Computed values

* process MoSF(g) + e⁻ → MoS(g) + F⁺(g) + 2e⁻: r²SCAN-D4//ωB97X-D3(BJ) (remark: not checked against measurements) 0 K thermochemical limit for the reaction 23.19 eV
* the aqueous cleavage of the Si-O bond of SiF3-OB(OH)2 (a cluster model of borosilicate glass) by acid hydrolysis with H3O⁺, 3 further explicit waters, etchant at 1 mol/L, associative path: r²SCAN-D4/SMD//B3LYP-D4 (remark: this method missed its lab check; probably too high, as the hydronium must stay beside the bond) Gibbs energy ΔG of the post-reactive complex relative to the reactants at infinite separation (25 °C) 34.8 kJ mol⁻¹
* pristine RuAl(110), surface Ru atom (bonded to 6 Al and 4 Ru, and to W of the adsorbate; 0.1 Å above the adsorbate-free surface's top heavy atom) beside reacted WF6 (split into F4W (on Al and Ru) and 2 × F (on Al and Ru)), coverage 1.00 per nm²: r²SCAN ΔSCF on r²SCAN+rVV10 geometries (remark: its lab check passed, but had no case like this; its calibration, in a metal, may not carry over; other products may be lower) ruthenium 3d5/2 electron binding energy below the Fermi level after calibration against a single experimental peak 279.49 eV
* amorphous Ta₂O₅ surface bearing 4.7 OH groups per nm², reaction Ru(tmm)(CO)3 → Ru(tmm)(CO)2* + CO (Ru(tmm)(CO)3 = tricarbonyl(trimethylenemethane)ruthenium) at a full inhibitor layer of butanethiol (bound by BuSH + OH* → C4H9S* + H2O; 3.1 per nm²), less one molecule per cell,, 1.27 nm² cell, gas at 10 Pa: transition-state theory on HSE06-D3(BJ)//r²SCAN+rVV10 (remark: not checked against measurements; an unconfirmed saddle; one patch of a glass that a learned potential made; the slab has a lower form; with estimated vibrations) log k (base 10, k in s⁻¹) for the surface reaction from the adsorbed state at 250 °C -9.1
* interstitial H near the monoclinic HfO₂(001)/amorphous SiO₂ interface, 4.4 Å into the amorphous SiO2 from interface 2, bonded to 1 O at charge +1, bonded to 1 Si at charge -1: HSE06 (remark: one site in one model; a metastable level; this method missed its lab check) (0/-1) charge transition level above the VBM of monoclinic HfO₂ 2.63 eV, (0/-1) trap depth below the conduction band of monoclinic HfO₂ (EC − ET) 3.05 eV, ε(0/-1) − E_VBM, a-SiO₂ 3.23 eV, (0/-1) charge transition level below the CBM of amorphous SiO₂ 4.24 eV
* Pt₃I₈ (P4₁2₁2, #92): rev-vdW-DF2 (remark: not checked against measurements) Gibbs free energy of formation at 200 °C from solid Pt and I2 gas at 1 bar (harmonic approximation) -0.118 eV per atom, Gibbs free energy of formation at 300 °C from solid Pt and I2 gas at 1 bar (harmonic approximation) -0.061 eV per atom, Gibbs free energy of formation at 400 °C from solid Pt and I2 gas at 1 bar (harmonic approximation) -0.005 eV per atom
* gaseous V(NMe2)3⁻, quartet, anion of: tris(dimethylamido)vanadium: ωB97X-D3(BJ) distance from the vanadium centre to a ligand nitrogen atom 1.980 Å, ∠N–V–N 120 deg
* vitreous ZrO₂, one N2 molecule, at one cell's lowest site, centred 2.06 Å from the nearest atom of the undisturbed glass, closest contact N to O 2.41 Å: PBE0-D3(BJ) on r²SCAN+rVV10 geometries (remark: not checked against measurements; a learned potential made the glass; bonds of the glass change; for the intact gas, which may also react with the glass) incorporation energy E_inc (free-gas reference, negative means bound) 1.13 eV
* reactant complex of the gas-phase abstraction Rh(C2H4)2(acac) + H → Rh(CH3C(O)CHC(CH2)O)(C2H4)2 + H2, doublet; acac: acetylacetonate: PW6B95-D3(BJ)//ωB97X-D3(BJ) (remark: not checked against measurements) ΔH_298 with respect to the isolated reactants -102.0 kJ mol⁻¹
* amorphous In-Ga-Zn oxide (In:Ga:Zn = 1:1:2), In atom (bonded to 5 O; 3.65 Å from the defect) at interstitial H (charge +1; as a hydroxyl; nearest metals Zn at 2.3 Å, In at 2.6 Å, In at 2.8 Å, Ga at 2.8 Å and Zn at 3.3 Å): r2SCAN (remark: such values missed their lab check, which had only other elements; a learned potential made the glass) ¹¹⁵In NQCC (C_Q) -238 MHz, electric field gradient asymmetry parameter 0.80
* Si3N4, recoiling Si atom, β-Si3N4 structure, bonded to 4 N, 182-atom cell at 0 K, kicked along [-0.11 -0.13 0.24 1], 23° from pointing at a bonded neighbour, on a line that passes 0.7 Å from the N atom 1.6 Å ahead, one trajectory after a recoil of 56.3 eV: RPBE on r²SCAN geometries (remark: not checked against measurements) E_stored (relaxed defect configuration) 9.69 eV
* gas-phase reaction Zn(nPr)2 → ZnH(nPr) + propene: transition-state theory on ωB97M(2)//PBE0-D3(BJ) (remark: not checked against measurements) log10 of the high-pressure-limit unimolecular rate constant k∞ in s⁻¹ at 200 °C -7.0, log10 of the high-pressure-limit unimolecular rate constant k∞ in s⁻¹ at 300 °C -3.4, log10 of the high-pressure-limit unimolecular rate constant k∞ in s⁻¹ at 400 °C -0.9